Calculated properties

| crystal | space group | case | functional | number of unpaired spins in charge state +1 | number of unpaired spins in charge state 0 | number of unpaired spins in charge state -1 |
|---|---|---|---|---|---|---|
| ordered Ga0.2Al0.8Sb | #44 | Sb self-interstitial | r²SCAN+rVV10 with HSE06 band edges | 0.00 | 1 | 0.00 |